First-principles data

* Sn2GeC (Cm, No. 8): MS2 (remark: doubtful: it includes the strain energy of another functional's geometry) energy of formation 0.77 eV per atom